First-principles data

PBEsol run on single Ni atom adsorbed on Pt(111) (remark: the same calculation in r2SCAN+rVV10 missed its lab check on metal adatoms) finished: energy change on adsorbing an isolated atom on the surface (negative if bound) = -4.393 eV
PBEsol run on lone iron adatom on otherwise adsorbate-free β-Si3N4(0001) (remark: the same calculation in r2SCAN+rVV10 missed its lab check on metal adatoms; the surface is metastable, as it has a lower form) finished: energy change on adsorbing an isolated atom on the surface (negative if bound) = -5.148 eV
r2SCAN+rVV10 run on a single Cu adatom on Re(0001) (remark: this method missed its lab check on metal adatoms) finished: energy change on adsorbing an isolated atom on the surface (negative if bound) = -3.758 eV
r2SCAN+rVV10 run on isolated Sb adatom on a 1T-PtSe2 monolayer (remark: not checked against measurements) finished: energy change on adsorbing an isolated atom on the surface (negative if bound) = -1.068 eV
RPBE run on single W adatom on the Cu(111) surface alloy with 25 at.% Au in the outermost layer (remark: the same calculation in r2SCAN+rVV10 missed its lab check on metal adatoms; the added element's arrangement is assumed) finished: energy change on adsorbing an isolated atom on the surface (negative if bound) = -2.590 eV
RPBE run on single In atom adsorbed on Rh(100) (remark: the same calculation in r2SCAN+rVV10 missed its lab check on metal adatoms) finished: energy change on adsorbing an isolated atom on the surface (negative if bound) = -3.283 eV
PBEsol run on single Al atom adsorbed on Zn(0001) (remark: the same calculation in r2SCAN+rVV10 missed its lab check on metal adatoms) finished: energy change on adsorbing an isolated atom on the surface (negative if bound) = -2.268 eV
r2SCAN+rVV10 run on isolated sodium atom adsorbed on the graphene basal plane (remark: this method missed its lab check on metal adatoms) finished: energy change on adsorbing an isolated atom on the surface (negative if bound) = -0.795 eV
RPBE run on single Re atom adsorbed on Ti(0001) (remark: the same calculation in r2SCAN+rVV10 missed its lab check on metal adatoms) finished: energy change on adsorbing an isolated atom on the surface (negative if bound) = -5.890 eV
r2SCAN+rVV10 run on a single Co adatom on Mo(110) with Ta in a quarter of its top layer (remark: this method missed its lab check on metal adatoms; functionals disagree on its spin; the added element's arrangement is assumed) finished: energy change on adsorbing an isolated atom on the surface (negative if bound) = -4.329 eV
r2SCAN+rVV10 run on single Mg atom adsorbed on W(211) (remark: this method missed its lab check on metal adatoms; the program warned about an electronic state; the slab's magnetism may be an artefact) finished: energy change on adsorbing an isolated atom on the surface (negative if bound) = -2.863 eV
r2SCAN+rVV10 run on single Co adatom on uncoated InAs(110) (remark: this method missed its lab check on metal adatoms; the adatom is only metastable, as it can enter the surface; the adatom is metastable, as it's lower once it enters or rearranges the surface; it lies within the top layers, so is no ordinary adatom) finished: energy change on adsorbing an isolated atom on the surface (negative if bound) = -2.693 eV
RPBE run on single Si atom adsorbed on Mg(0001) (remark: not checked against measurements) finished: energy change on adsorbing an isolated atom on the surface (negative if bound) = -3.066 eV
r2SCAN+rVV10 run on single Re atom adsorbed on Pd(111) (remark: this method missed its lab check on metal adatoms; functionals disagree on its spin; the slab's magnetism may be an artefact) finished: energy change on adsorbing an isolated atom on the surface (negative if bound) = -4.273 eV
PBEsol run on single Sb atom adsorbed on Hf(0001) (remark: not checked against measurements) finished: energy change on adsorbing an isolated atom on the surface (negative if bound) = -4.630 eV
r2SCAN+rVV10 run on O_1 on monolayer MoTe2 (remark: not checked against measurements) finished: energy change on adsorbing an isolated atom on the surface (negative if bound) = -2.740 eV